ThBaTe$_4$ (space group C2/m, monoclinic), (1 1 0) facet, thickness t = 11.4 Å / DFT-PBEsol / ionization potential: 4.84 eV
GaAlP2 (space group P-4m2), (100) surface, 9.7 Å film / DFT-PBE / ionization potential: 5.52 eV
lutetium(III) sulfide (Lu$_2$S$_3$) (space group R$\bar{3}$c, rhombohedral), (0001) facet, thickness t = 12.0 Å / r²SCAN+rVV10 / ionization potential: 7.52 eV
GaNbC2 (space group P63mc), (10-10) surface, 14.9 Å film / DFT-PBE / ionization potential: 3.47 eV
beta-trisilicon tetranitride (space group P6$_3$/m, hexagonal), (0001) facet, thickness t = 7.3 Å / DFT (r2SCAN) / ionization potential: 6.01 eV
Al$_2$Ga$_2$As$_3$Sb (space group R3m, rhombohedral), (11$\bar{2}$0) facet, thickness t = 4.2 Å / DFT-PBE / ionization potential: 5.31 eV
hafnium titanate (HfTiO$_4$) (space group P2$_1$/m, monoclinic), (0 1 0) facet, thickness t = 3.8 Å / DFT-PBE / ionization potential: 7.58 eV
AsPTe$_3$ (space group C2/m, monoclinic), nanosheet, number of layers: 2 / HSE06@PBE / ionization potential: 4.68 eV
halite (table salt), (1 1 0) facet, thickness t = 18.1 Å / DFT (r2SCAN) / ionization potential: 6.58 eV; vs experiment: NaCl (Fm-3m): ionisation energy = 9 eV
karrooite (MgTi2O5) (space group Cmcm), (001) surface, 10.1 Å film / DFT (LDA) / ionization potential: 6.42 eV
Sc2OSSe (space group P63mc), (11-20) surface, 5.3 Å film / DFT-PBEsol / ionization potential: 5.11 eV
GeSb2Te4 (space group R3m), sheet, 1 layer / DFT (LDA) (remark: doubtful) / ionization potential: 5.33 eV